Computed values

Q: What does PET-MAD-S 1.6+D3(BJ) (machine-learned potential) give for rhombohedral Ag2HfCl6 (R-3)?
A: The VRH shear modulus G is 7.42 GPa, the Hill-averaged Young's modulus is 19.90 GPa, the elastic stiffness constant C11 is 30.99 GPa, the elastic stiffness constant C12 is 17.57 GPa, the elastic stiffness constant C13 is 14.01 GPa and the elastic stiffness constant C33 is 34.13 GPa.

Task: estimate the WC result for orthorhombic CoNiPt2 (Pmmm) (Pmmm-ordered, unlike-pair fraction 17%).
Answer: net magnetic moment μ 0.8 μ_B/atom

Q: What does PBEsol give for akimotoite (magnesium metasilicate) ((11-20) plane strained biaxially by +1.5%)?
A: The photon energy at which the absorption coefficient reaches 10 μm⁻¹ is 6.682 eV, the spectral reflectance at 589 nm is 8.338 %, the n(589 nm) is 1.812, the k (589 nm) is 0.000, the n(193 nm) is 2.103 and the k (193 nm) is 0.130.
Measurements on unstrained MgSiO3 (phase not stated) find a refractive index of 1.65 (at 589 nm).

Q: What does PBEsol give for monoclinic Na2NiSnO4 (P2/m) (magnetic ordering: UUD)?
A: The avg. NN distance rNN is 2.155 Å.

Task: estimate the WC result for orthorhombic BeZnSi2P4 (Aem2) (remark: doubtful: it includes the strain energy of another functional's geometry).
Answer: ΔEf -0.3 eV/atom

Task: estimate the MACE-MPA-0 (machine-learned potential) result for trigonal NaPbLaBr6 (P3).
Answer: atomic volume 30 Å3/atom

Q: What does HSE06 give for orthorhombic WPdSi (Pnma)?
A: The N(E) within ~0.4 eV of EF is 0.381 states/eV per atom.

Task: estimate the PBEsol result for triclinic Li4In2Al2Se3S5 (P1) (remark: doubtful).
Answer: reciprocal of the direction-averaged inverse hole effective mass 0.668 m₀

Task: estimate the HSE06+D3 result for rhombohedral CH6BF4N3 (R3m) (2 GPa).
Answer: avg. NN distance rNN 1.158 Å, shortest center-to-vertex distance in the B coordination polyhedron 1.383 Å and distance from boron to the furthest atom in its first coordination sphere 1.406 Å

Q: What does PET-OMat-S (machine-learned potential) give for triclinic K2MgZrSe3S (P1)?
A: The atomic volume is 26 Å3/atom.

Task: estimate the GLLB-SC result for orthorhombic Li2HgGeS2Se2 (Fmm2) ((001) plane strained biaxially by +1%).
Answer: calculated min. direct gap 2.233 eV

Q: What does HSE12s give for trigonal Fe2Co (P-3m1) ((0001) plane strained biaxially by +2.4%)?
A: The calculated band gap is 0.0 eV.

Task: estimate the r2SCAN result for monoclinic Ni2CuSe6 (C2/m) (remark: doubtful: it relaxed to a cell whose proportions differ from the given one's by over 8%).
Answer: atomic volume 19 Å3/atom

Q: What does N12 give for rhombohedral Gd6UO12?
A: The net magnetic moment μ is 2.2 μ_B/atom.

Task: estimate the WC result for monoclinic HfTiGe2O8 (C2/m) (remark: doubtful: it includes the strain energy of another functional's geometry).
Answer: ΔEf -2.5 eV/atom

Q: What does PBEsol give for hexagonal GdPd2In3 (P6/mmm)?
A: The mass density is 9.457 g/cm^3, the avg. NN distance rNN is 2.848 Å, the length of lattice vector a is 5.734 Å, the unit-cell edge length c is 4.407 Å and the average distance from the In site to its 8 nearest neighbors is 2.811 Å.

Task: estimate the PBEsol+SOC result for tetragonal PrIrSi (P4/nmm).
Answer: calculated band gap 0.0 eV

Task: estimate the PBEsol result for cubic Zr2FeRh (Fm-3m).
Answer: calculated band gap 0.0 eV

Q: What does r2SCAN+rVV10 give for trigonal Yb2O2S (ytterbium oxysulfide) (P-3m1) (6 GPa) (remark: 4f levels left out)?
A: The reciprocal of the direction-averaged inverse hole effective mass is 0.885 m₀.

Task: estimate the MACE-MPA-0 (machine-learned potential) result for orthorhombic Hf2Ir3Ni3 (Pmmm).
Answer: lowest optical-branch frequency at the BZ center (negative for an imaginary mode) 93.11 1/cm

Task: estimate the r2SCAN result for monoclinic Rb4ZnCdGeSn (Cm) (Cm-ordered, unlike-pair fraction 67%).
Answer: atomic volume 38 Å3/atom

Task: estimate the LDA result for monoclinic KSbBr4 (C2/m) (remark: doubtful).
Answer: me* 0.67 m₀

Q: What does HSE12s give for tetragonal Ti4O5 (I4/m)?
A: The N(E) within ~0.2 eV of EF is 0.204 states/eV per atom.

Task: estimate the PBEsol result for Cd2Zn2SeTe3 (Amm2).
Answer: calculated band gap 0.4 eV